When CsFeGe$_3$O$_8$ (space group C2) is calculated with PBE+U, the largest atomic spin magnetic moment is 4.250 μB. When an atomically thin sheet of TaSSe (biaxial in-plane strain ε = +1%) is calculated with GGA-PBE, the nearest-neighbor distance averaged over all atoms is 2.533 Å, the out-of-plane distance between the outermost atoms is 3.214 Å, the shortest center-to-vertex distance in the Ta coordination polyhedron is 2.487 Å and the longest center-to-vertex distance in the Ta coordination polyhedron is 2.627 Å. When LiNbO3-type ZnSnO$_3$ (space group R3c) is calculated with rigid-ion Morse (force field), the relative energy vs. the R32 polymorph is -64.14 meV atom⁻¹. We ran GGA-PBE on the calcium titanium tin oxide Ca$_2$TiSnO$_6$ (space group P4/mmm) and found that its cell volume per atom is 12.6 Å^3/atom.